{"formula": "bare Cu(111)", "case": "reaction Hf(OtBu)4 → C16H35HfO4* + H* (by C-H scission; Hf(OtBu)4 = tetrakis(tert-butoxo)hafnium) at a full inhibitor layer of acetylacetone (enol) (bound by Hacac → C5H7O2* + ½ H2; 2.7 per nm²), less one molecule per cell,, 1.48 nm² cell", "xc": "r²SCAN+rVV10", "remark": "the inhibitors move aside, over an unknown barrier", "Bader charge of the reacting Cu atom at the transition state [e]": 0.17, "Bader charge of the reacting C atom at the transition state [e]": -0.19, "Bader charge of the reacting H atom at the transition state [e]": -0.12}